{"formula": "amorphous form of InGaZnO₄", "case": "O atom (bonded to 2 In and 1 Ga; 3.68 Å from the defect) at an O vacancy holding two H (charge +2; as one H on metal and a hydroxyl; the missing O was bonded to 2 In, 1 Ga and 1 Zn; nearest metals Ga at 2.0 Å, In at 2.2 Å, Zn at 2.5 Å, In at 2.5 Å and Zn at 3.2 Å)", "xc": "r2SCAN meta-GGA", "remark": "not checked against measurements; a learned potential made the glass; without the cell's charged background, about 0.2 eV higher per unit of positive charge; with the core hole its sign may differ", "O 1s binding energy shift in the initial-state approximation, relative to the O mean in the pristine film [eV]": -0.08, "initial-state O 1s core-level shift (CLS) from the same atom's binding energy in the pristine structure [eV]": 0.08}